{"formula": "low-density a-InGaZnO4 (ρ = 5.24 g/cm³)", "case": "Ga atom (bonded to 4 O; 3.33 Å from the defect) at an O vacancy holding one H (charge +1; as H on metal; the missing O was bonded to 1 In, 1 Ga and 1 Zn; nearest metals In at 2.1 Å, Zn at 2.4 Å, Ga at 3.3 Å, In at 3.5 Å and Zn at 3.7 Å)", "xc": "LAK on r2SCAN geometries", "remark": "such values missed their lab check; a learned potential made the glass; includes a lasting rearrangement of the glass", "⁷¹Ga quadrupolar coupling constant C_Q [MHz]": 14.8}